Relaxed structures from a DFT study of a (001) superlattice of anatase TiO2 and ZrO2; 2 and 1 cation planes in turn, stress-free

They can include metastable forms, forms that only their symmetry keeps from distorting, and reference structures, such as a clean host or a free molecule. Many lattices were held, and may come from another functional. Learned potentials proposed many of the starting structures, and made any amorphous part.

A crystal, started in the anatase structure (24 O, 8 Ti and 4 Zr atoms), loosely relaxed in PBEsol with the lattice free:
36
Lattice="3.8533 3.8652 0.0052 3.8531 -3.865 -0.0059 -1.9254 -1.9531 -14.8689" pbc="T T T"
Ti -1.854 -1.951 -14.767
Ti 2 -1.951 -14.767
O 1.928 -3.885 -14.431
O 1.928 -0.02 -14.425
O 1.927 -1.955 -12.826
O 1.927 1.91 -12.821
Ti 1.997 -3.888 -12.49
Ti 1.997 -0.023 -12.484
O 3.83 -3.892 -12.092
O 3.831 -0.027 -12.087
O 1.91 -3.877 -10.505
O 1.91 -0.012 -10.5
Zr 3.837 -3.884 -9.909
Zr 3.837 -0.019 -9.904
O -0.019 -1.952 -9.314
O 3.834 -1.952 -9.315
O 3.843 -3.876 -7.729
O 3.843 -0.01 -7.724
Ti 3.842 -2.075 -7.332
Ti 3.842 1.79 -7.326
O 1.915 -1.938 -6.998
O 5.768 -1.938 -6.999
O 3.841 -1.947 -5.39
O 3.841 1.919 -5.384
Ti 1.916 -1.809 -5.056
Ti 5.769 -1.809 -5.057
O 1.918 -0.009 -4.659
O 5.771 -0.009 -4.659
O 1.907 -1.933 -3.073
O 5.76 -1.933 -3.074
Zr 1.91 0 -2.478
Zr 5.763 0 -2.479
O 3.836 -3.871 -1.888
O 3.836 -0.006 -1.883
O 1.904 0.005 -0.296
O 5.757 0.005 -0.296

A crystal, started in the anatase structure (Ti2ZrO6), loosely relaxed in PBEsol with the lattice free:
{"group": "Fdd2", "cell": {"a": 5.452, "b": 29.792, "c": 5.451}, "sites": [["O", "16b", 0.0004, 0.27, 0.3282], ["O", "16b", 0.0013, 0.4019, 0.3318], ["O", "16b", 0.0021, 0.0733, 0.3292], ["Ti", "16b", 0.0106, 0.3366, 0.3413], ["Zr", "8a", 0, 0, 0.3289]]}

A crystal, started in the anatase structure (Ti2ZrO6), relaxed in PBEsol with the lattice free:
{"group": "C2/c", "cell": {"a": 5.464, "b": 5.463, "c": 15.079, "beta": 100.22}, "sites": [["O", "8f", 0.0747, 0.1258, 0.897], ["O", "8f", 0.0988, 0.3753, 0.4458], ["O", "8f", 0.231, 0.3752, 0.7101], ["Ti", "8f", 0.1794, 0.3921, 0.5764], ["Zr", "4e", 0, 0.126, 0.75]]}

A crystal, started in the anatase structure (Ti2ZrO6), relaxed in r2SCAN+rVV10 with the lattice free:
{"group": "C2/c", "cell": {"a": 5.471, "b": 5.47, "c": 15.07, "beta": 100.18}, "sites": [["O", "8f", 0.0744, 0.1264, 0.8975], ["O", "8f", 0.0984, 0.3748, 0.4457], ["O", "8f", 0.2309, 0.3767, 0.7101], ["Ti", "8f", 0.18, 0.3928, 0.5763], ["Zr", "4e", 0, 0.1275, 0.75]]}

A crystal, started in the anatase structure (Ti2ZrO6), relaxed in LDA with the lattice free:
{"group": "C2/c", "cell": {"a": 5.414, "b": 5.414, "c": 14.984, "beta": 100.13}, "sites": [["O", "8f", 0.0742, 0.127, 0.8971], ["O", "8f", 0.0987, 0.3751, 0.4457], ["O", "8f", 0.2312, 0.3757, 0.7098], ["Ti", "8f", 0.1768, 0.3897, 0.5764], ["Zr", "4e", 0, 0.1268, 0.75]]}
